formula  system  functional  remark  adsorption energy (negative values indicate binding) [eV]
H2O2 adsorbed on Rh(111) precovered with 3.0 CH2CHCH2 per nm²  1.01 nm² cell  optB88-vdW//rev-vdW-DF2  the same calculation in rev-vdW-DF2 missed its lab check on clean surfaces  -0.64